r2SCAN + SOC run on tetragonal Ga₂Ru₃Fe [P4/mmm, No. 123] finished: magneto-crystalline anisotropy energy density K_MCA = 0.29 MJ/m³, MAE = 0.14 meV per magnetic atom
r2SCAN+rVV10 run on In(101)–MgO(001) interface finished: interlayer distance at the interface = 3.01 Å
r2SCAN + SOC run on tetragonal Pt₂Co [I4₁/amd, No. 141] finished: Co orbital magnetic moment (spin quantization axis along [110]) = 0.065 μ_B
HSE06 + SOC run on rhombohedral ZnYPO [R-3m, No. 166] finished: intrinsic a-axis thermopower at 900 K = 194 uV/K, thermoelectric power of the undoped crystal parallel to the c axis at 900 K = -1203 uV/K